[DFT-PBEsol] cubic iridium (Fm-3m), step running along the [011] direction on the (100) facet, 1 ML high, unreconstructed (remark: not checked against measurements; not converged with the slab's thickness or the k-mesh; fitted to a few narrow terraces): step-step repulsion coefficient A (in an energy per length of A/w² for terraces of width w) = 317 meV Å
[DFT-PBEsol] cubic ruthenium aluminide (Pm-3m), [011]-oriented step edge on the aluminum-terminated (100) face, 1 ML high, unreconstructed (remark: not checked against measurements; not resolved from the numerical error): step-step repulsion coefficient A (in an energy per length of A/w² for terraces of width w) = 256 meV Å
[RPBE on rescaled PBEsol geometries] cubic copper (Fm-3m), loosely packed step along the [11-2] direction on the (111) facet, 1 ML high, unreconstructed (remark: not checked against measurements; fitted to a few narrow terraces): step-step repulsion coefficient A (in an energy per length of A/w² for terraces of width w) = 125 meV Å
[DFT-PBEsol] cubic molybdenum (Im-3m), step running along the [1-10] direction on the (110) facet, 1 ML high, unreconstructed (remark: not checked against measurements; not resolved from the numerical error): step-step repulsion coefficient A (in an energy per length of A/w² for terraces of width w) = -312 meV Å